DFT results

Calculations on KBe2BO3H2 in R32 with r2SCAN yield an atomic volume of 11.1 Å³ per atom.
Calculations on NaCdPS4 in I-4, #82 with SevenNet-0 (machine-learned potential) (remark: without LO-TO splitting) yield an ω_max(Γ) of 470 cm⁻¹.
With TM, we obtain for Al5Sn3 in P4/mmm, #123 an atomic volume of 19.8 Å³ per atom.
Calculations on SrTi3O7 in P2_1/m, #11 (+2% uniaxial strain along [100]) with rigid-ion Morse (force field) yield an atomic volume of 12.8 Å³ per atom.